Q: What does unimolecular rate theory on ωB97M(2)//PBE0-D3(BJ) give for gaseous AlH2Br (10 Pa in 100 Pa of N2) (remark: the same calculation in ωB97M-V missed its lab check on main-group rates)?
A: The common logarithm of the total one-step unimolecular decomposition rate constant, in s⁻¹, at 100 °C is -28.7, the common logarithm of the total one-step unimolecular decomposition rate constant, in s⁻¹, at 200 °C is -20.3, the common logarithm of the total one-step unimolecular decomposition rate constant, in s⁻¹, at 300 °C is -14.8 and the common logarithm of the total one-step unimolecular decomposition rate constant, in s⁻¹, at 400 °C is -11.0.

Task: estimate the unimolecular rate theory on ωB97M(2)//PBE0-D3(BJ) result for gaseous Al(N(CH3)2)2(iPr-amd) (10 Pa in 100 Pa of N2, iPr-amd: N,N'-diisopropylacetamidinate) (remark: the same calculation in ωB97M-V missed its lab check on main-group rates).
Answer: common logarithm of the total one-step unimolecular decomposition rate constant, in s⁻¹, at 100 °C -13.6, common logarithm of the total one-step unimolecular decomposition rate constant, in s⁻¹, at 200 °C -7.7, common logarithm of the total one-step unimolecular decomposition rate constant, in s⁻¹, at 300 °C -4.3, common logarithm of the total one-step unimolecular decomposition rate constant, in s⁻¹, at 400 °C -1.8 and temperature at which the total single-step unimolecular decomposition rate constant reaches 0.01 s⁻¹ 390 °C

Q: What does unimolecular rate theory on PBE0-D3(BJ) give for gaseous SiCl3CH3 (partial pressure 10 Pa in 100 Pa of N2) (remark: the same calculation in ωB97M-V missed its lab check on main-group rates)?
A: The common logarithm of the total one-step unimolecular decomposition rate constant, in s⁻¹, at 100 °C is -32.8, the common logarithm of the total one-step unimolecular decomposition rate constant, in s⁻¹, at 200 °C is -22.8, the common logarithm of the total one-step unimolecular decomposition rate constant, in s⁻¹, at 300 °C is -15.9, the common logarithm of the total one-step unimolecular decomposition rate constant, in s⁻¹, at 400 °C is -10.9 and the temperature at which the total single-step unimolecular decomposition rate constant reaches 0.01 s⁻¹ is 730 °C.

Task: estimate the unimolecular rate theory on PBE0-D3(BJ) result for gaseous CH3CH(CH3)OH (partial pressure 10 Pa in 100 Pa of N2) (remark: the same calculation in ωB97M-V missed its lab check on main-group rates).
Answer: common logarithm of the total one-step unimolecular decomposition rate constant, in s⁻¹, at 100 °C -23.5, common logarithm of the total one-step unimolecular decomposition rate constant, in s⁻¹, at 200 °C -15.7, common logarithm of the total one-step unimolecular decomposition rate constant, in s⁻¹, at 300 °C -10.5, common logarithm of the total one-step unimolecular decomposition rate constant, in s⁻¹, at 400 °C -6.9 and temperature at which the total single-step unimolecular decomposition rate constant reaches 0.01 s⁻¹ 580 °C

Q: What does unimolecular rate theory on ωB97M-V//PBE0-D3(BJ) give for gaseous CH3C(CH3)C(CH3)CH3 (partial pressure 10 Pa in 100 Pa of N2) (remark: this method missed its lab check on main-group rates; faster routes may be missing)?
A: The common logarithm of the total one-step unimolecular decomposition rate constant, in s⁻¹, at 100 °C is -24.6, the common logarithm of the total one-step unimolecular decomposition rate constant, in s⁻¹, at 200 °C is -16.7, the common logarithm of the total one-step unimolecular decomposition rate constant, in s⁻¹, at 300 °C is -11.5, the common logarithm of the total one-step unimolecular decomposition rate constant, in s⁻¹, at 400 °C is -7.9 and the temperature at which the total single-step unimolecular decomposition rate constant reaches 0.01 s⁻¹ is 650 °C.

Task: estimate the unimolecular rate theory on PBE0-D3(BJ) result for gaseous Al(dmap)Cl2 (10 Pa in 100 Pa of N2, dmap: 1-dimethylamino-2-propoxide) (remark: the same calculation in ωB97M-V missed its lab check on main-group rates).
Answer: common logarithm of the total one-step unimolecular decomposition rate constant, in s⁻¹, at 100 °C -22.2, common logarithm of the total one-step unimolecular decomposition rate constant, in s⁻¹, at 200 °C -14.1, common logarithm of the total one-step unimolecular decomposition rate constant, in s⁻¹, at 300 °C -8.4, common logarithm of the total one-step unimolecular decomposition rate constant, in s⁻¹, at 400 °C -4.5 and temperature at which the total single-step unimolecular decomposition rate constant reaches 0.01 s⁻¹ 480 °C

Q: What does unimolecular rate theory on ωB97M(2)//PBE0-D3(BJ) give for gaseous Al(C2H5)2(MeCp) (10 Pa in 100 Pa of N2) (remark: the same calculation in ωB97M-V missed its lab check on main-group rates)?
A: The common logarithm of the total one-step unimolecular decomposition rate constant, in s⁻¹, at 100 °C is -10.6, the common logarithm of the total one-step unimolecular decomposition rate constant, in s⁻¹, at 200 °C is -5.7, the common logarithm of the total one-step unimolecular decomposition rate constant, in s⁻¹, at 300 °C is -2.4, the common logarithm of the total one-step unimolecular decomposition rate constant, in s⁻¹, at 400 °C is -0.1 and the temperature at which the total single-step unimolecular decomposition rate constant reaches 0.01 s⁻¹ is 315 °C.

Q: What does unimolecular rate theory on ωB97M-V//PBE0-D3(BJ) give for gaseous Al(CH3O)I2 (partial pressure 10 Pa in 100 Pa of N2) (remark: this method missed its lab check on main-group rates)?
A: The common logarithm of the total one-step unimolecular decomposition rate constant, in s⁻¹, at 100 °C is -13.1, the common logarithm of the total one-step unimolecular decomposition rate constant, in s⁻¹, at 200 °C is -7.5, the common logarithm of the total one-step unimolecular decomposition rate constant, in s⁻¹, at 300 °C is -3.9, the common logarithm of the total one-step unimolecular decomposition rate constant, in s⁻¹, at 400 °C is -1.4 and the temperature at which the total single-step unimolecular decomposition rate constant reaches 0.01 s⁻¹ is 370 °C.

Q: What does unimolecular rate theory on ωB97M-V//PBE0-D3(BJ) give for gaseous Al(N(CH3)2)2(acac) (10 Pa in 100 Pa of N2, acac: acetylacetonate) (remark: this method missed its lab check on main-group rates)?
A: The common logarithm of the total one-step unimolecular decomposition rate constant, in s⁻¹, at 100 °C is -6.7, the common logarithm of the total one-step unimolecular decomposition rate constant, in s⁻¹, at 200 °C is -2.1, the common logarithm of the total one-step unimolecular decomposition rate constant, in s⁻¹, at 300 °C is 0.4, the common logarithm of the total one-step unimolecular decomposition rate constant, in s⁻¹, at 400 °C is 2.3 and the temperature at which the total single-step unimolecular decomposition rate constant reaches 0.01 s⁻¹ is 205 °C.

Task: estimate the unimolecular rate theory on CCSD(T)//PBE0-D3(BJ) result for gaseous AlH2Cl (partial pressure 10 Pa in 100 Pa of N2) (remark: the same calculation in ωB97M-V missed its lab check on main-group rates).
Answer: common logarithm of the total one-step unimolecular decomposition rate constant, in s⁻¹, at 100 °C -30.4, common logarithm of the total one-step unimolecular decomposition rate constant, in s⁻¹, at 200 °C -21.5, common logarithm of the total one-step unimolecular decomposition rate constant, in s⁻¹, at 300 °C -15.8 and common logarithm of the total one-step unimolecular decomposition rate constant, in s⁻¹, at 400 °C -11.8

Task: estimate the unimolecular rate theory on PBE0-D3(BJ) result for gaseous Al(CH3CH(CH2)CH3)2Cl (partial pressure 10 Pa in 100 Pa of N2) (remark: the same calculation in ωB97M-V missed its lab check on main-group rates).
Answer: common logarithm of the total one-step unimolecular decomposition rate constant, in s⁻¹, at 100 °C -2.4, common logarithm of the total one-step unimolecular decomposition rate constant, in s⁻¹, at 200 °C 0.9, common logarithm of the total one-step unimolecular decomposition rate constant, in s⁻¹, at 300 °C 3.0, common logarithm of the total one-step unimolecular decomposition rate constant, in s⁻¹, at 400 °C 4.5 and temperature at which the total single-step unimolecular decomposition rate constant reaches 0.01 s⁻¹ 110 °C

Task: estimate the unimolecular rate theory on CCSD(T)//PBE0-D3(BJ) result for gaseous SiH2F2 (partial pressure 10 Pa in 100 Pa of N2) (remark: the same calculation in ωB97M-V missed its lab check on main-group rates).
Answer: common logarithm of the total one-step unimolecular decomposition rate constant, in s⁻¹, at 100 °C -36.5, common logarithm of the total one-step unimolecular decomposition rate constant, in s⁻¹, at 200 °C -25.9, common logarithm of the total one-step unimolecular decomposition rate constant, in s⁻¹, at 300 °C -19.1 and common logarithm of the total one-step unimolecular decomposition rate constant, in s⁻¹, at 400 °C -14.3

Task: estimate the unimolecular rate theory on CCSD(T)//PBE0-D3(BJ) result for gaseous Al(C2H5)Br2 (10 Pa in 100 Pa of N2) (remark: the same calculation in ωB97M-V missed its lab check on main-group rates).
Answer: common logarithm of the total one-step unimolecular decomposition rate constant, in s⁻¹, at 100 °C -9.7, common logarithm of the total one-step unimolecular decomposition rate constant, in s⁻¹, at 200 °C -4.9, common logarithm of the total one-step unimolecular decomposition rate constant, in s⁻¹, at 300 °C -1.8, common logarithm of the total one-step unimolecular decomposition rate constant, in s⁻¹, at 400 °C 0.3 and temperature at which the total single-step unimolecular decomposition rate constant reaches 0.01 s⁻¹ 295 °C

Q: What does unimolecular rate theory on CCSD(T)//PBE0-D3(BJ) give for gaseous BH2F (partial pressure 10 Pa in 100 Pa of N2) (remark: the same calculation in ωB97M-V missed its lab check on main-group rates)?
A: The common logarithm of the total one-step unimolecular decomposition rate constant, in s⁻¹, at 100 °C is -43.9, the common logarithm of the total one-step unimolecular decomposition rate constant, in s⁻¹, at 200 °C is -32.2, the common logarithm of the total one-step unimolecular decomposition rate constant, in s⁻¹, at 300 °C is -24.7 and the common logarithm of the total one-step unimolecular decomposition rate constant, in s⁻¹, at 400 °C is -19.4.

Task: estimate the unimolecular rate theory on CCSD(T)//PBE0-D3(BJ) result for gaseous Al(N(CH3)2)2(Me-amd) (10 Pa in 100 Pa of N2, Me-amd: N,N'-dimethylacetamidinate) (remark: the same calculation in ωB97M-V missed its lab check on main-group rates).
Answer: common logarithm of the total one-step unimolecular decomposition rate constant, in s⁻¹, at 100 °C -13.3, common logarithm of the total one-step unimolecular decomposition rate constant, in s⁻¹, at 200 °C -8.0, common logarithm of the total one-step unimolecular decomposition rate constant, in s⁻¹, at 300 °C -4.5, common logarithm of the total one-step unimolecular decomposition rate constant, in s⁻¹, at 400 °C -2.0 and temperature at which the total single-step unimolecular decomposition rate constant reaches 0.01 s⁻¹ 400 °C

Task: estimate the unimolecular rate theory on PBE0-D3(BJ) result for gaseous Ta(CH3O)5 (partial pressure 10 Pa in 100 Pa of N2) (remark: the same calculation in ωB97M-V missed its lab check on main-group rates; faster routes may be missing).
Answer: common logarithm of the total one-step unimolecular decomposition rate constant, in s⁻¹, at 100 °C -15.3, common logarithm of the total one-step unimolecular decomposition rate constant, in s⁻¹, at 200 °C -8.1, common logarithm of the total one-step unimolecular decomposition rate constant, in s⁻¹, at 300 °C -4.4, common logarithm of the total one-step unimolecular decomposition rate constant, in s⁻¹, at 400 °C -1.9 and temperature at which the total single-step unimolecular decomposition rate constant reaches 0.01 s⁻¹ 395 °C

Q: What does unimolecular rate theory on PBE0-D3(BJ) give for gaseous Al(CH3CH(CH2)CH3)3 (partial pressure 10 Pa in 100 Pa of N2) (remark: the same calculation in ωB97M-V missed its lab check on main-group rates)?
A: The common logarithm of the total one-step unimolecular decomposition rate constant, in s⁻¹, at 100 °C is -0.9, the common logarithm of the total one-step unimolecular decomposition rate constant, in s⁻¹, at 200 °C is 2.2, the common logarithm of the total one-step unimolecular decomposition rate constant, in s⁻¹, at 300 °C is 4.3, the common logarithm of the total one-step unimolecular decomposition rate constant, in s⁻¹, at 400 °C is 5.7 and the temperature at which the total single-step unimolecular decomposition rate constant reaches 0.01 s⁻¹ is 75 °C.

Q: What does unimolecular rate theory on ωB97M(2)//PBE0-D3(BJ) give for gaseous SiHF3 (partial pressure 10 Pa in 100 Pa of N2) (remark: the same calculation in ωB97M-V missed its lab check on main-group rates)?
A: The common logarithm of the total one-step unimolecular decomposition rate constant, in s⁻¹, at 100 °C is -37.1, the common logarithm of the total one-step unimolecular decomposition rate constant, in s⁻¹, at 200 °C is -26.3, the common logarithm of the total one-step unimolecular decomposition rate constant, in s⁻¹, at 300 °C is -19.2 and the common logarithm of the total one-step unimolecular decomposition rate constant, in s⁻¹, at 400 °C is -14.3.

Task: estimate the unimolecular rate theory on ωB97M(2)//PBE0-D3(BJ) result for gaseous SiI3OCH(CH3)2 (partial pressure 10 Pa in 100 Pa of N2) (remark: the same calculation in ωB97M-V missed its lab check on main-group rates).
Answer: common logarithm of the total one-step unimolecular decomposition rate constant, in s⁻¹, at 100 °C -16.9, common logarithm of the total one-step unimolecular decomposition rate constant, in s⁻¹, at 200 °C -10.3, common logarithm of the total one-step unimolecular decomposition rate constant, in s⁻¹, at 300 °C -6.0, common logarithm of the total one-step unimolecular decomposition rate constant, in s⁻¹, at 400 °C -3.0 and temperature at which the total single-step unimolecular decomposition rate constant reaches 0.01 s⁻¹ 440 °C

Q: What does unimolecular rate theory on CCSD(T)//PBE0-D3(BJ) give for gaseous AlH(CH3)2 (partial pressure 10 Pa in 100 Pa of N2) (remark: the same calculation in ωB97M-V missed its lab check on main-group rates; faster routes may be missing)?
A: The common logarithm of the total one-step unimolecular decomposition rate constant, in s⁻¹, at 100 °C is -31.1, the common logarithm of the total one-step unimolecular decomposition rate constant, in s⁻¹, at 200 °C is -20.3, the common logarithm of the total one-step unimolecular decomposition rate constant, in s⁻¹, at 300 °C is -13.2, the common logarithm of the total one-step unimolecular decomposition rate constant, in s⁻¹, at 400 °C is -8.7 and the temperature at which the total single-step unimolecular decomposition rate constant reaches 0.01 s⁻¹ is 630 °C.

Q: What does unimolecular rate theory on CCSD(T)//PBE0-D3(BJ) give for gaseous Ta(CH3)3Cl2 (10 Pa in 100 Pa of N2) (remark: the same calculation in ωB97M-V missed its lab check on main-group rates; faster routes may be missing)?
A: The common logarithm of the total one-step unimolecular decomposition rate constant, in s⁻¹, at 100 °C is -8.2, the common logarithm of the total one-step unimolecular decomposition rate constant, in s⁻¹, at 200 °C is -3.5, the common logarithm of the total one-step unimolecular decomposition rate constant, in s⁻¹, at 300 °C is -0.4, the common logarithm of the total one-step unimolecular decomposition rate constant, in s⁻¹, at 400 °C is 1.7 and the temperature at which the total single-step unimolecular decomposition rate constant reaches 0.01 s⁻¹ is 245 °C.

Task: estimate the unimolecular rate theory on r²SCAN-D4//PBE0-D3(BJ) result for gaseous Si2Cl6 (10 Pa in 100 Pa of N2) (remark: the same calculation in ωB97M-V missed its lab check on main-group rates).
Answer: common logarithm of the total one-step unimolecular decomposition rate constant, in s⁻¹, at 100 °C -13.5, common logarithm of the total one-step unimolecular decomposition rate constant, in s⁻¹, at 200 °C -7.7, common logarithm of the total one-step unimolecular decomposition rate constant, in s⁻¹, at 300 °C -4.0, common logarithm of the total one-step unimolecular decomposition rate constant, in s⁻¹, at 400 °C -1.3 and temperature at which the total single-step unimolecular decomposition rate constant reaches 0.01 s⁻¹ 370 °C

Q: What does unimolecular rate theory on ωB97M-V//PBE0-D3(BJ) give for gaseous Ta(N(CH3)2)5 (partial pressure 10 Pa in 100 Pa of N2) (remark: this method missed its lab check on main-group rates)?
A: The common logarithm of the total one-step unimolecular decomposition rate constant, in s⁻¹, at 100 °C is -6.4, the common logarithm of the total one-step unimolecular decomposition rate constant, in s⁻¹, at 200 °C is -2.1, the common logarithm of the total one-step unimolecular decomposition rate constant, in s⁻¹, at 300 °C is 0.7, the common logarithm of the total one-step unimolecular decomposition rate constant, in s⁻¹, at 400 °C is 2.7 and the temperature at which the total single-step unimolecular decomposition rate constant reaches 0.01 s⁻¹ is 205 °C.

Q: What does unimolecular rate theory on ωB97M(2)//PBE0-D3(BJ) give for gaseous Al(C2H5)2(CH3O) (partial pressure 10 Pa in 100 Pa of N2) (remark: the same calculation in ωB97M-V missed its lab check on main-group rates)?
A: The common logarithm of the total one-step unimolecular decomposition rate constant, in s⁻¹, at 100 °C is -9.8, the common logarithm of the total one-step unimolecular decomposition rate constant, in s⁻¹, at 200 °C is -5.0, the common logarithm of the total one-step unimolecular decomposition rate constant, in s⁻¹, at 300 °C is -1.9, the common logarithm of the total one-step unimolecular decomposition rate constant, in s⁻¹, at 400 °C is 0.3 and the temperature at which the total single-step unimolecular decomposition rate constant reaches 0.01 s⁻¹ is 295 °C.